{"formula": "tetragonal intermetallic CoGa2", "sg": "P4/mmm", "xc": "r2SCAN meta-GGA", "remark": "the magnetic order is undecided", "largest atomic moment [μB]": 0.37, "magnetisation [T]": 0.00, "size of the spin polarisation at Fermi level [%]": 0.00, "lead of parallel spins over the best other order [meV per magnetic atom]": -0.5}
{"formula": "ScInSb2", "sg": "P2/m", "xc": "r2SCAN+rVV10", "volume [Å³/atom]": 29}
{"formula": "hexagonal intermetallic FeNi7", "sg": "P-6m2", "xc": "r2SCAN meta-GGA", "largest atomic moment [μB]": 3.16, "magnetisation [T]": 1.11, "size of the spin polarisation at Fermi level [%]": 79, "lead of parallel spins over the best other order [meV per magnetic atom]": 66}
{"formula": "orthorhombic nickel gallium phosphide Ni5Ga2P", "sg": "Pbam", "xc": "r2SCAN meta-GGA", "volume [Å³/atom]": 11}
{"formula": "monoclinic silver beryllium fluoride Ag2BeF6", "sg": "P2/c", "xc": "r2SCAN meta-GGA", "density [g/cm³]": 5.06, "energy above competing phases [meV/atom]": 77, "cohesive energy [eV/atom]": 3.62}
{"formula": "triclinic CPt3Te", "sg": "P-1", "xc": "r2SCAN+rVV10", "density [g/cm³]": 14.10, "energy above competing phases [meV/atom]": 114, "cohesive energy [eV/atom]": 5.75, "states at Fermi level [per eV per atom]": 0.55}
{"formula": "monoclinic platinum indium silicide PtInSi2", "sg": "P21/c", "xc": "r2SCAN meta-GGA", "formation energy [eV/atom]": -0.3}
{"formula": "orthorhombic gadolinium uranium hafnium oxide Gd2UHfO8", "sg": "Pmm2", "xc": "HSE06 hybrid DFT", "calculated least direct gap [eV]": 2.61}